Computed values

When monoclinic Ca1 Cl1 Ga1 O2 (C2/m) is calculated with r2SCAN+rVV10, averaged at 300 K, the avg. m$_{h}$* is 6.48 m₀.
When rhombohedral Ba8 Ga1 La15 O32 (R$\bar{3}$m) (non-spin-polarized) is calculated with HSE06, the volume per atom is 19.9 Å3/atom.